Calculated properties

Q: What does r2SCAN+rVV10 give for an antiparallel bilayer of GaSe-type AlS midway between AbbA BaaB and AbbA CbbC stacking (stacking notation starts at the bottom, capitals mark anions) (remark: not checked against measurements)?
A: The stacking energy relative to AbbA BaaB is 12.81 meV per unit cell and the interlayer distance between facing atomic planes is 3.369 angstrom.

Q: What does HSE06-D3(BJ) on r2SCAN+rVV10 geometries give for a bilayer of GaSe-type In2SeTe (Te-In-In-Se from the bottom) on GaSe-type In2SeTe (Se-In-In-Te from the bottom) midway between AbbA BaaB and AbbA CbbC stacking (sites lettered from the bottom, anions in capitals) (remark: not checked against measurements; sensitive to the layer spacing, which this method didn't relax)?
A: The stacking energy relative to AbbA BaaB is 34.51 meV per unit cell.

Task: estimate the r2SCAN+rVV10 result for a bilayer of GaSe-type In2SSe (Se-In-In-S from the bottom) on GaSe-type In2SSe (S-In-In-Se from the bottom) in AbbA CbbC stacking (sites lettered from the bottom, anions in capitals) (remark: not checked against measurements).
Answer: stacking energy relative to AbbA BaaB 3.28 meV per unit cell, interlayer distance between facing atomic planes 3.148 angstrom, interlayer shear phonon frequency with the layers treated as rigid 12.7 cm⁻¹ and ω<sub>LBM</sub> (rigid layers) 22.9 cm⁻¹